Calculated properties

formula  space group  theory  calculated electronic band gap [eV]  experimental value
α-tungsten trioxide  P4/nmm, No. 129  PBE0@PBE  2.83  WO3 (monoclinic, P21/c): band gap 2.8 eV
monoclinic ordered Sn0.5Ge0.5Se0.5Te0.5  P2_1/m, No. 11  HSE06@PBE  0.84  -